Computed values

Calculations on RuMoWTa (space group F-43m) with AM05 yield a density of electronic states g(E) within roughly 0.2 eV on either side of the Fermi level of 0.751 states/eV per atom and a mean Fermi velocity ⟨v_F⟩ of 4.036 10⁵ m/s.

With PBEsol, we obtain for Ga4NPAs2 (space group R3m) a density of electronic states g(E) within roughly 0.2 eV on either side of the Fermi level of 0.069 states/eV per atom.

Calculations on Si5Ge4Sn (space group R3m) (-0.8% biaxial strain in the (0001) plane) with rev-vdW-DF2 yield a density of electronic states g(E) within roughly 0.2 eV on either side of the Fermi level of 0.086 states/eV per atom.

With r²SCAN, we obtain for Ir2B3 (space group C2/m) (+1.5% uniaxial strain along [001]) a density of electronic states g(E) within roughly 0.2 eV on either side of the Fermi level of 0.300 states/eV per atom, an E_strain of 1.147 meV per atom and a stress along the uniaxial loading direction (positive for tension) of 1.935 GPa.

Calculations on HfBaCCl (space group R3m) with PBE yield a density of electronic states g(E) within roughly 0.2 eV on either side of the Fermi level of 0.372 states/eV per atom and a mean Fermi velocity ⟨v_F⟩ of 4.834 10⁵ m/s.

With PW91, we obtain for MnNbZr (space group Imma) (-0.8% uniaxial strain along [001]) a density of electronic states g(E) within roughly 0.2 eV on either side of the Fermi level of 0.885 states/eV per atom, a spin polarization near the Fermi level of 9.28 % and a maximum site-projected spin moment of 0.481 μB.

With rSCAN, we obtain for Ni3Co3FeMn (space group P4mm) a density of electronic states g(E) within roughly 0.2 eV on either side of the Fermi level of 0.689 states/eV per atom, a spin polarization near the Fermi level of -54.43 % and a maximum site-projected spin moment of 3.579 μB.

Calculations on AlAgCoIr (space group F-43m) with RPBE yield a density of electronic states g(E) within roughly 0.2 eV on either side of the Fermi level of 1.167 states/eV per atom, a mean Fermi velocity ⟨v_F⟩ of 2.548 10⁵ m/s, a spin polarization near the Fermi level of -69.98 % and a maximum site-projected spin moment of 1.449 μB.

Calculations on WTa3C4 (space group C2/m) (+3% biaxial strain in the (001) plane, other dimensions held) with PBEsol yield a density of electronic states g(E) within roughly 0.2 eV on either side of the Fermi level of 0.385 states/eV per atom.

Calculations on a two-dimensional crystal of VNb2Mo3S12 (-1.5% biaxial strain in its plane) with PBEsol yield a density of electronic states g(E) within roughly 0.2 eV on either side of the Fermi level of 0.525 states/eV per atom.

With PBEsol, we obtain for Pd3Pt3Fe2 (space group P4mm) (on the lattice of Fe2Pt3Ni3) a density of electronic states g(E) within roughly 0.2 eV on either side of the Fermi level of 1.076 states/eV per atom, a spin polarization near the Fermi level of -44.97 % and a maximum site-projected spin moment of 3.018 μB.

Calculations on AuCoSi2 (space group Pmn2_1) with TPSS yield a density of electronic states g(E) within roughly 0.2 eV on either side of the Fermi level of 0.346 states/eV per atom.

Calculations on CoNiSnSi (space group P4mm) (-1% biaxial strain in the (001) plane) with AM05 (remark: doubtful) yield a density of electronic states g(E) within roughly 0.2 eV on either side of the Fermi level of 0.550 states/eV per atom.

Calculations on Ru2LaP2 (space group I4/mmm) with PBEsol yield a density of electronic states g(E) within roughly 0.2 eV on either side of the Fermi level of 0.489 states/eV per atom, a Drude ħω_p (rms average over x, y and z) of 4.489 eV, an intraband plasma energy for polarisation parallel to the basal plane of 3.737 eV, a Drude plasma energy ħω_p along the c axis of 5.702 eV, a directionally averaged resistivity–mean free path product of 13.43 10⁻¹⁶ Ω m² and a resistivity–mean free path product in the basal plane of 19.54 10⁻¹⁶ Ω m².

With PBEsol, we obtain for Pd2GeSi (space group P21/m) (+1.2% biaxial strain in the (001) plane) a density of electronic states g(E) within roughly 0.2 eV on either side of the Fermi level of 0.243 states/eV per atom, an E_strain of 2.771 meV per atom and a mean biaxial stress (tension positive) of 2.478 GPa.

With PBEsol, we obtain for FePtNi (space group P3m1) (+1% biaxial strain in the (0001) plane) a density of electronic states g(E) within roughly 0.2 eV on either side of the Fermi level of 0.876 states/eV per atom, a mean Fermi velocity ⟨v_F⟩ of 3.996 10⁵ m/s, a spin polarization near the Fermi level of -58.26 %, a maximum site-projected spin moment of 2.826 μB, an E_strain of 3.183 meV per atom and a mean biaxial stress (tension positive) of 4.584 GPa.